First-principles data

| formula | system | functional | remark | result |
|---|---|---|---|---|
| dehydrated amorphous SiO2 with strained, exposed Si sites and 1.4 free OH/nm² | surface O atom (bonded to Si, and to Hf of the adsorbate; 0.2 Å below the adsorbate-free surface's top heavy atom) beside the adsorbed product of the step O-H* + HfCl4 → O-HfCl3* + HCl, coverage 0.69 per nm² | HSE06 ΔSCF on r2SCAN+rVV10 geometries | its lab check passed, but had no case like this; one small patch, and a learned potential made the glass; the surface is metastable, as it has a lower form; the product may have lower forms | O 1s BE (vs. E_vac of the adsorbate-free surface, one-point calibration to experiment) 537.63 eV; O 1s chemical shift referenced to the substrate's own O 1s line -0.53 eV |
| a-InGaZnO4 | Ga atom (with a share of the trapped electrons; neighbours O at 1.89, 1.90 and 1.99 Å; nearest metal Zn at 2.58 Å; 1.32 Å from the defect) at an O vacancy (charge 0; the missing O was bonded to 2 Ga and 1 Zn; nearest metals Ga at 1.3 Å, Zn at 1.9 Å, Ga at 2.5 Å, Ga at 3.1 Å and Zn at 3.4 Å) | LAK on r2SCAN geometries | such values missed their lab check; a learned potential made the glass | ⁷¹Ga quadrupole coupling C_Q (eQV_zz/h) -15.9 MHz; EFG tensor asymmetry 0.36 |